[r2SCAN ΔSCF on HSE06 geometries] amorphous Al2O3 on amorphous In3GaZn2O8, O atom (bonded to 3 Al at 1.74 to 1.84 Å; 2.9 Å from the defect's centre; 1.6 Å into the amorphous Al2O3 from the interface) at an O vacancy with added 2 F (charge 0; 0.7 Å into the amorphous In3GaZn2O8 from the interface) in a stack (remark: atoms' shifts narrowly missed their lab check; one small model of the interface): O 1s chemical shift from the average binding energy in the bulk-like region of the amorphous Al2O3 in the absence of the defect = 0.09 eV
[r2SCAN+rVV10] vacancy-compensated C-doped ZrO2 in the antipolar Pbca phase (anion sites 3.12% C, O sites 3.12% vacant), unstrained Zr32C2O60 supercell (remark: not checked against measurements): energy difference from the polar Pca2_1 phase, E − E(Pca2_1) = -5.9 meV per formula unit
[r2SCAN] orthorhombic Hf0.5Zr0.5O2 between W(001) electrodes with 6.0 more O per nm², added N atom (bonded to 2 W at 1.94 to 2.08 Å and 1 Hf at 2.14 Å; 1.3 Å outside the electrode's outer plane that the polarization points away from) at N on O's site (1.3 Å outside the electrode's outer plane that the polarization points away from) in a stack (remark: one small model of the interface; the stack has a lower, rebuilt form): Bader charge on N in the ground state = -1.50 e
[PBEsol] boron phosphide (F-43m, #216), [110] tensile deformation with full transverse and shear relaxation (remark: not checked against measurements; in r2SCAN an instability sets in before the peak): engineering strain at the peak of the tensile stress–strain curve = 30 %
[PBEsol] zirconium mononitride (Fm-3m, #225), [210] tensile deformation with full transverse and shear relaxation (remark: the same calculation in r2SCAN missed its lab check): ideal tensile strength (first maximum of the true stress) = 33.9 GPa
[HSE06] near-interfacial V_O defect with one F atom added, a-La2O3 on a-SiO2, at a depth of 6.1 Å in amorphous La2O3 from interface 1 (remark: one site in one model; a nearby site is lower; a lower state of another sort isn't counted; a lower structure may be missing; includes a wider rearrangement of the stack; not checked against measurements): energy gain on capture of a free F atom (positive if bound) without change of the charge state +2 = 4.57 eV, E_bind of F (isolated-atom reference, positive = stable against loss of the atom), E_F at mid-gap of amorphous La2O3 = 6.05 eV
[LAK with a full core hole on r2SCAN geometries] amorphous indium gallium zinc oxide with an atomic ratio of In:Ga:Zn = 3:1:1, O atom (of a hydroxyl; neighbours Ga at 1.92 Å (which has 6 O), Zn at 2.03 Å (5 O), In at 2.59 Å (6 O); H at 0.984 Å; 0.98 Å from the defect) at interstitial H (charge +1; as a hydroxyl; nearest metals Ga at 2.4 Å, Zn at 2.4 Å, Zn at 2.7 Å, In at 3.0 Å and In at 3.2 Å) (remark: such values missed their lab check; a learned potential made the glass): O K-edge onset energy relative to that of the same atom in the defect-free cell = 2.07 eV, O K-edge NEXAFS centroid shift referenced to the same atom without the defect = 0.92 eV
[PBEsol on HSE06 geometries] monoclinic hafnia, substitutional C on the O site next to substitutional Si on the Hf site, charge -1, spin 1/2, on the O site with 4 Hf at a mean 2.20 Å, about C1 symmetry, nucleus: Hf with 6 O at 2.02 to 2.31 Å and 1 C at 2.33 Å, 2.33 Å from the atom with the most spin (remark: this charge is never the stable one): Voronoi spin population of the atom = 0.022 electrons
[HSE06] wurtzite gallium(III) nitride, substitutional F on the N site next to substitutional Li on the Ga site, charge +1, spin 1/2, about Cs symmetry, nucleus: N with 4 Ga at 1.94 to 1.95 Å, 3.0 Å from the atom with the most spin: isotropic hyperfine parameter A_iso of ¹⁴N = 3.52 MHz, dipolar hyperfine coupling T of ¹⁴N (A∥ = A_iso + 2T) = 2.77 MHz, C_Q(¹⁴N) = 0.42 MHz, EFG asymmetry parameter η = 0.09, Voronoi spin population of the atom = 0.048 electrons, net s-electron spin within the atom's projector augmented-wave sphere = 0.002 electrons
[PBEsol on r2SCAN geometries] zirconium (P6_3/mmc, #194), Bi on a lattice site (remark: not checked against measurements): E_sol(Bi) vs. bulk Bi = -0.82 eV
[PW6B95-D3(BJ)//ωB97X-D3(BJ)] gas-phase reaction MoOF4 + Si(OSiH3)3 → MoF4 + Si(O)(OSiH3)3, second reactant: a molecular model of an E′ centre, which is a threefold Si with an unpaired electron; surface modeled: silica (remark: not checked against measurements; the pair has a much lower bound form, so the molecule may stay on the site instead): enthalpy of reaction at 298 K = 58.9 kJ mol⁻¹
[r2SCAN] near-interface O interstitial at HfO2 on GaN(0001), 1.0 Å into the amorphous HfO2 from interface 1, the Ga face, (0001), of GaN against HfO2, bonded to 2 Ga + 1 N at charge +2, bonded to 1 Ga + 2 Hf at charge -2 (remark: one site in one model; one charge is only metastable; the defect moves or rebonds away from this site; its depth differs with its charge; the same calculation in HSE06 missed its lab check): ε(+1/0) − E_VBM, GaN = -0.08 eV